{"formula": "α-Ta2C", "sg": "P-3m1", "xc": "r2SCAN", "density [g/cm³]": 14.99, "E_coh [eV per atom]": 8.54, "N(EF) [per eV per atom]": 0.21, "expt.": "density 15.1 g/cm³ (298 K); Ta2C (hexagonal): cohesive energy 8.58 eV per atom (atomization energy from thermochemical data at 298 K)"}
{"formula": "IrSr/a-HfO2 interface", "xc": "r2SCAN", "remark": "a learned potential made the glass; this method failed a lab check: effective work function on HfO₂", "effective gate work function φm,eff [eV]": 3.31}
{"formula": "bilayer with PtTeS on top of MoS2", "xc": "HSE06 with r²SCAN's spin-orbit shift", "calculated Eg(bottom layer) [eV]": 2.07, "calculated Eg(top layer) [eV]": 1.23}
{"formula": "In0.25Ga0.75As0.125Sb0.875/AlAs0.125Sb0.875 on GaSb(001)", "xc": "HSE06+SOC", "electron barrier from the first layer into the second layer [eV]": 0.652, "hole barrier from the first layer into the second layer [eV]": 0.494, "calculated Eg(first layer) [eV]": 0.361, "calculated Eg(second layer) [eV]": 1.51}
{"formula": "orthorhombic SrRuO3(100) deposited on zinc-blende BeTe(110)", "xc": "r²SCAN+rVV10", "shortest interatomic distance across the interface [Å]": 1.46, "interface dipole barrier [eV]": 0.146}
{"formula": "P-3m1 MgBr2(0001) on F-43m GaP(110), fit 3", "xc": "r²SCAN+rVV10", "work of separation (WoS) [J m-2]": 0.168, "shortest interatomic distance across the interface [Å]": 3.57, "interface dipole barrier [eV]": -0.123}
{"formula": "fcc Pt(111)/hexagonal MoS2(0001) Schottky contact", "xc": "r²SCAN+rVV10 with HSE06 band edges", "remark": "this method failed a lab check: a barrier's change between two metals on one substrate", "n-type Schottky barrier height [eV]": 0.836, "p-type Schottky barrier height [eV]": 0.610, "expt.": "Pt on MoS2: Schottky barrier for electrons 230 meV, or 0.23 eV (few-layer, n-type, at flatband voltage, approximate, temperature-dependent transistor measurements)"}
{"formula": "fcc Pt(100)/cubic SrS(100) Schottky contact", "xc": "r²SCAN+rVV10 with HSE06 band edges", "remark": "this method failed a lab check: a barrier's change between two metals on one substrate", "n-type Schottky barrier height [eV]": 1.56, "p-type Schottky barrier height [eV]": 1.85}
{"formula": "junction between Ge1−xSnx (x = 0.125) and Si0.875Ge0.03125Sn0.09375 on Ge0.9Sn0.1(110)", "xc": "HSE06+SOC", "electron barrier from the first layer into the second layer [eV]": -0.127, "hole barrier from the first layer into the second layer [eV]": 0.482, "calculated Eg(first layer) [eV]": 0.295, "calculated Eg(second layer) [eV]": 0.651}
{"formula": "trigonal MgBr2(0001) deposited on cubic GaAs(110), fit 3", "xc": "r²SCAN+rVV10", "work of separation (WoS) [J m-2]": 0.163, "shortest interatomic distance across the interface [Å]": 3.59, "interface dipole barrier [eV]": -0.0806}
{"formula": "bronze-phase titanium dioxide", "xc": "r2SCAN", "bulk modulus [GPa]": 199, "expt.": "TiO2 (rutile, P42/mnm): bulk modulus 206 GPa"}
{"formula": "PdSe2 on MoSe2", "xc": "r²SCAN+rVV10 with HSE06 band edges", "electron barrier from the bottom layer into the top layer [eV]": 0.129}
{"formula": "fcc La", "sg": "Fm-3m", "xc": "r2SCAN", "formation enthalpy [eV per atom]": 0.0}
{"formula": "orthorhombic ScGe(001) deposited on hexagonal AlN(10-10)", "xc": "r²SCAN+rVV10", "shortest interatomic distance across the interface [Å]": 2.13, "interface dipole barrier [eV]": 0.113}
{"formula": "hexagonal ZnO(11-20) deposited on tetragonal ZrO2(100), fit 2", "xc": "r²SCAN+rVV10", "work of separation (WoS) [J m-2]": 1.35, "shortest interatomic distance across the interface [Å]": 1.87, "interface dipole barrier [eV]": 1.09}
{"formula": "cubic BaF2(110) deposited on cubic C(110), fit 2", "xc": "r²SCAN+rVV10", "shortest interatomic distance across the interface [Å]": 2.95}